First-principles data

formula  case  method  remark  fraction of sites with stable charge state +1 [%]
O vacancy capturing one H in amorphous In-Si-O (In:Si = 5:1)  11 sampled sites that can trap electrons, Fermi level at the conduction band minimum  HISS  a learned potential made the glass; not checked against measurements  100
H interstitial in amorphous In-Sn-O (In:Sn = 1:1)  12 sampled sites that can trap electrons, Fermi level at the conduction band minimum  HSE  a learned potential made the glass; not checked against measurements  100